VNb2N3 [Cm, monoclinic]; r2SCAN meta-GGA; volume 10.1 Å³/atom
FeB-type HfSi [Pnma]; DFT (PBEsol) (remark: without LO-TO splitting); top optical phonon 412 cm-1
ZrTi2PtO [I4/mcm, tetragonal]; SevenNet-l3i5 (machine-learned potential); volume 15.0 Å³/atom
Ta3MoV2C6 [P4mm, tetragonal]; PET-OMat-S (machine-learned potential); lowest optical phonon at the zone centre (negative if imaginary) 84.37 cm⁻¹